DFT results

## the reaction CC(O)CHCO* → OCCHCO* + C* on Rh(100)
r²SCAN+rVV10//rev-vdW-DF2 results
remark: the same calculation in rev-vdW-DF2 missed its lab check
activation barrier from the adsorbed reactant: 0.82 eV